Calculated properties

We ran LDA on monoclinic ordered CdS0.75Te0.125Se0.125 in Pm, monoclinic and found that its volume per atom is 25 A^3/atom.
We ran r2SCAN on the (11-20) surface of CaHfO3 in R-3 (11.0 Å film) and found that its calculated energy band gap is 4.5 eV.
When monoclinic Cr2Si2O7 in C2/m, monoclinic is calculated with HSE12 (remark: not the ground state), the calculated largest Eg near the Fermi energy is 4.937 eV, the calculated occupied-unoccupied gap is 4.937 eV and the largest on-site spin moment is 2.643 Bohr magnetons.
When the (0001) face of hexagonal Ag3Te in P6_3/mmc, hexagonal (4.7-Å-thick slab) is calculated with PBEsol, the work function φ is 4.4 eV.
We ran v2-sregTM on the (110) face of tetragonal Ir2PdGa3 in P4/mmm, tetragonal (10.3-Å-thick slab) and found that its work function φ is 4.9 eV.
When Cu substituting for Ni (next to 8 Al, 5 Ni and 1 Ru) in RuCo2Ni3Al6 in Pmm2 (1 in 6) is calculated with HSE06, the electronic density of states near the Fermi level (within about 0.4 eV) is 0.233 states/eV per atom, the electron spin polarization in an energy window around EF is 9.31 %, the net spin magnetic moment per cell is 3.969 Bohr magnetons and the largest on-site spin moment is 1.338 Bohr magnetons.
We ran PBEsol on the (110) face of orthorhombic BaYAgSe3 in Cmcm, orthorhombic (12.1-Å-thick slab) and found that its ionization energy is 4.8 eV.
We ran OFR2 on tetragonal Ca3Ag2 in P4/mbm, tetragonal and found that its electronic density of states near the Fermi level (within about 0.2 eV) is 0.751 states/eV per atom.
We ran PET-OMat-S (machine-learned potential) on Mn2Fe5Co in R3m and found that its C44 is 80.46 GPa, its Poisson's ratio (Voigt–Reuss–Hill average) is 0.136, its longitudinal sound velocity vl (polycrystalline) is 5.000 km s⁻¹, its aggregate shear-wave velocity VS is 3.245 km s⁻¹ and its Debye temperature from elastic constants is 485.5 K.
When Ti3Te2 in I4/mmm is calculated with r²SCAN+D3(BJ), the a-axis length is 3.502 Å, the c lattice constant is 17.58 Å, the mass per unit volume is 6.144 g/cc, the average nearest-neighbour interatomic distance is 2.802 Å and the average layer-to-layer distance is 8.789 Å.
When the (001) face of orthorhombic PbBrI in Pnma, orthorhombic (10.6-Å-thick slab) is calculated with HSE06, the calculated energy band gap is 3.1 eV.
When monoclinic ordered Ba0.75Sr0.25PtIn2 in Cm, monoclinic is calculated with SevenNet-l3i5 (machine-learned potential), the aggregate shear-wave velocity VS is 1.222 km s⁻¹ and the Debye temperature from elastic constants is 135.6 K.
When a neutral Ge-site vacancy (site 2 of 3) in orthorhombic SrGe2 in Pnma, orthorhombic (supercell of 24 atoms, under germanium-rich conditions) is calculated with MACE-MPA-0+D3(BJ) (machine-learned potential), the E_f is 1.1 eV.
When CdSnTe2 in P4/mmm is calculated with r2SCAN (remark: doubtful), the alloy formation enthalpy from the Fm-3m parent compounds SnTe and CdTe is -6.691 meV per atom.
When the (100) face of tetragonal PuCu2Si2 in I4/mmm, tetragonal (3.9-Å-thick slab) is calculated with LDA (remark: not the ground state), the electronic density of states near the Fermi level (within about 0.2 eV) is 2.213 states/eV per atom, the electron spin polarization in an energy window around EF is 80.06 % and the largest on-site spin moment is 4.972 Bohr magnetons.
When monoclinic Hf5C4N in C2/m, monoclinic is calculated with r²SCAN+D3(BJ), the electronic density of states near the Fermi level (within about 0.2 eV) is 0.141 states/eV per atom.